Computed values

rhombohedral InGaSc₂N₄ [R3m, no. 160], (0001) plane strained biaxially by +3%
functional: CHGNet 0.3.0 (machine-learned potential)
E_strain: 12.28 meV per atom
mean in-plane stress σ∥ (positive = tensile): 4.424 GPa

cubic AlB₃As₄ [P-43m, no. 215], -4.5% biaxial (001) strain at constant perpendicular cell length
functional: HSE06 hybrid DFT
remark: doubtful: it includes the strain energy of another functional's geometry
E_strain: 79.08 meV per atom

tetragonal SiO₂ [I-4, no. 82], (110) plane strained biaxially by +1.5%
functional: PET-OMAD-S (machine-learned potential)
E_strain: 1.143 meV per atom
mean in-plane stress σ∥ (positive = tensile): 0.764 GPa

rhombohedral LaYGa₂O₆ [R32, no. 155], +1% strain applied along the [0001] axis
functional: PET-OMat-S (machine-learned potential)
E_strain: 0.815 meV per atom
longitudinal stress in uniaxial tension (+) or compression (−): 2.204 GPa

rhombohedral Na₂TaNbO₆ [R3, no. 146], (0001) plane strained biaxially by -1.5%
functional: SevenNet-0+D3(BJ) (machine-learned potential)
E_strain: 4.007 meV per atom
mean in-plane stress σ∥ (positive = tensile): -3.546 GPa

β-tin-type InSb [I-4m2], +0.8% biaxial strain in the (001) plane
functional: DFT (PBEsol)
remark: doubtful
E_strain: 1.207 meV per atom

3R-MoS₂, (0001) plane strained biaxially by +1.5%
functional: GFN1-xTB (tight binding)
remark: doubtful: it relaxed to a cell whose proportions differ from the given one's by over 8%
E_strain: 4.665 meV per atom
mean in-plane stress σ∥ (positive = tensile): 2.729 GPa

tetragonal TaNbCo₆ [P4/mmm, no. 123], [001] axis strained by +2.4%, remaining dimensions unchanged
functional: MACE-MPA-0 (machine-learned potential)
E_strain: 7.441 meV per atom
longitudinal stress in uniaxial tension (+) or compression (−): 7.983 GPa

trigonal InGa₇Se₇S [P3m1, no. 156], [1-100], [0001] shear strain component = +0.75%
functional: PET-OMAD-S+D3(BJ) (machine-learned potential)
E_strain: 0.046 meV per atom
shearing stress: 0.087 GPa

trigonal MgZnO₂ [P3m1, no. 156], (0001) plane strained biaxially by -2%
functional: rigid-ion Morse (force field)
E_strain: 5.134 meV per atom
mean in-plane stress σ∥ (positive = tensile): -3.599 GPa

VReS₄, ultrathin sheet, +4.5% uniaxial strain along the shortest lattice vector
functional: DFT-LDA
E_strain: 20.91 meV per atom
2D uniaxial stress σ (positive in tension): 5.174 N/m

rock-salt TiN [Fm-3m], -1% uniaxial strain along [110]
functional: GFN1-xTB (tight binding)
E_strain: 0.722 meV per atom
longitudinal stress in uniaxial tension (+) or compression (−): -2.759 GPa

trigonal Hf₃ZrS₄Se₄ [P3m1, no. 156], (0001) plane strained biaxially by +1.6%
functional: PET-OMat-S+D3(BJ) (machine-learned potential)
E_strain: 5.376 meV per atom
mean in-plane stress σ∥ (positive = tensile): 2.242 GPa

monoclinic HfSi₃O₈ [P2, no. 3], (001) plane strained biaxially by +0.75%
functional: DFT (PBE)
E_strain: 1.393 meV per atom
mean in-plane stress σ∥ (positive = tensile): 3.672 GPa

rhombohedral Fe₂S₃ [R-3c, no. 167], (0001) plane strained biaxially by +0.8%
functional: DFT (PBE)
E_strain: 1.341 meV per atom
mean in-plane stress σ∥ (positive = tensile): 2.208 GPa

tetragonal Cu₂InGaSe₄ [I-4, no. 82], (001) plane strained biaxially by +3%
functional: CHGNet 0.3.0 (machine-learned potential)
E_strain: 3.546 meV per atom
mean in-plane stress σ∥ (positive = tensile): 0.784 GPa

trigonal Cd₈Se₅Te₃ [P3m1, no. 156], (0001) plane strained biaxially by -2%
functional: PET-OMat-S (machine-learned potential)
E_strain: 5.768 meV per atom
mean in-plane stress σ∥ (positive = tensile): -1.451 GPa

monoclinic MgV₂O₆ [C2/m, no. 12], +1.6% strain applied along the [100] axis
functional: PET-MAD-S 1.6 (machine-learned potential)
E_strain: 0.498 meV per atom
longitudinal stress in uniaxial tension (+) or compression (−): 0.623 GPa

CuPt-ordered InGaSb2 [R3m], -2% uniaxial strain along [11-20]
functional: r2SCAN meta-GGA
remark: doubtful: it includes the strain energy of another functional's geometry
E_strain: 4.123 meV per atom

Ga2AsCl [Pmn21], +1% biaxial strain in the (001) plane
functional: PET-MAD-S 1.6 (machine-learned potential)
E_strain: 0.699 meV per atom
mean in-plane stress σ∥ (positive = tensile): 0.401 GPa

monoclinic HfZr₂Nb₂N₅ [Cm, no. 8], -1.5% strain applied along the [010] axis
functional: DFT (PBEsol)
remark: doubtful
E_strain: 3.323 meV per atom

orthorhombic PbMg₂SeTe₂ [Imm2, no. 44], [010] axis strained by +2%, remaining dimensions unchanged
functional: SevenNet-l3i5 (machine-learned potential)
E_strain: 1.911 meV per atom
longitudinal stress in uniaxial tension (+) or compression (−): 0.827 GPa

tetragonal LiFeP [P4/nmm, no. 129], [001] axis strained by +3%, remaining dimensions unchanged
functional: r2SCAN meta-GGA
remark: doubtful
E_strain: 3.973 meV per atom

wurtzite GaN [P63mc], +0.8% biaxial strain in the (11-20) plane
functional: GFN1-xTB (tight binding)
E_strain: 1.020 meV per atom
mean in-plane stress σ∥ (positive = tensile): 1.560 GPa

monoclinic Hf₂Ti₅IrSi₈ [Pm, no. 6], (010) plane strained biaxially by +3.6%
functional: PET-OMat-S (machine-learned potential)
E_strain: 27.27 meV per atom
mean in-plane stress σ∥ (positive = tensile): 7.345 GPa

Ga8SnGeO16 [P-1], -3% biaxial strain in the (010) plane
functional: DFT (PBEsol)
E_strain: 18.58 meV per atom
mean in-plane stress σ∥ (positive = tensile): -8.862 GPa

γ-Ge₃N₄, [001] axis strained by +3%, remaining dimensions unchanged
functional: PET-OMAD-S (machine-learned potential)
E_strain: 9.730 meV per atom
longitudinal stress in uniaxial tension (+) or compression (−): 10.23 GPa

L12 Fe₃Pt [Pm-3m, no. 221], -1% strain applied along the [001] axis
functional: MEAM (force field)
E_strain: 0.295 meV per atom
longitudinal stress in uniaxial tension (+) or compression (−): -0.724 GPa

triclinic PtSn₃P₂ [P1, no. 1], (001) plane strained biaxially by -1.6%
functional: PET-MAD-S 1.6 (machine-learned potential)
E_strain: 5.166 meV per atom
mean in-plane stress σ∥ (positive = tensile): -2.227 GPa

cubic Mg₂Pb [Fm-3m, no. 225], [110] axis strained by +2%, remaining dimensions unchanged
functional: EAM (force field)
E_strain: 1.009 meV per atom
longitudinal stress in uniaxial tension (+) or compression (−): 0.525 GPa

CoTiO2Br2, sheet, +2% uniaxial strain in its plane, at right angles to a shortest lattice vector, other dimensions held
functional: SevenNet-l3i5 (machine-learned potential)
E_strain: 3.342 meV per atom
2D uniaxial stress σ (positive in tension): 2.383 N/m

gamma-GaSe [R3m, no. 160], (0001) plane strained biaxially by +1.5%
functional: rVV10
E_strain: 3.452 meV per atom
mean in-plane stress σ∥ (positive = tensile): 1.398 GPa